Crystal & Case & Theory & Remark & Smallest bond length d(O–In) [Å] & Longest O–In bond length [Å] & Length of the O-Ga bond to the adsorbed species [Å] \\
\hline
hydroxylated bixbyite In2O3(111), with 3.4 bridging OH per nm² & surface O atom (bonded to 3 In, and to Ga of the adsorbate; 0.4 Å below the adsorbate-free surface's top heavy atom) beside the adsorbed product of the step O-H* + GaEt3 → O-GaEt2* + C2H6, coverage 0.56 per nm² & r2SCAN+rVV10 & the product may have lower forms & 2.16 & 2.32 & 1.93 \\